DFT results

DD-PBE0 on HSE06 geometries run on wurtzite AlN (space group P6₃mc, no. 186), substitutional Ti on the Al site adjacent to the H interstitial, charge +1, spin 1/2, about Cs symmetry, nucleus: Al with 4 N at 1.87 to 1.89 Å, 3.16 Å from the atom with the most spin, mean of 2 alike (remark: this charge is never the stable one; the isotropic part lacks core polarization) finished: a_iso(²⁷Al) = 12.1 MHz, ²⁷Al anisotropic hyperfine constant b (A∥ = a + 2b) = 1.04 MHz